NiTiHfSi2 in Pmc21, orthorhombic by MACE-MPA-0 (machine-learned potential) -> compression modulus 160 GPa